Tc5Ca4O20 (#88) was studied in r²SCAN, where its formation energy equals -2.08 eV per atom.

Ba4Al6O14 (#121) was studied in HSE, where its theoretical least direct gap equals 4.00 eV.

Within HSE, SnSbF5 (Cc) is found to have a theoretical least direct gap of 5.05 eV.

ScLu4N5 (#87) was studied in r²SCAN, where its magnetic moment equals 0.00 μB per atom.

Within r²SCAN+rVV10, the ordered CsSn0.5Ge0.5Br3(01-15) surface (#146) (alt. termination) is found to have a surface energy of 0.21 J/m².

Within r²SCAN, NaCl-type radium oxide is found to have a density of 8.54 g/cm³, an energy above competing phases of -548 meV/atom and a cohesive energy of 4.68 eV/atom.

Within HSE, V16GaMg30CuO72 (#143) is found to have a theoretical band gap of 1.85 eV.

HoNaGe2Te4 (#166) was studied in r²SCAN+rVV10, where its shear modulus equals 23 GPa and its Young's modulus equals 58 GPa.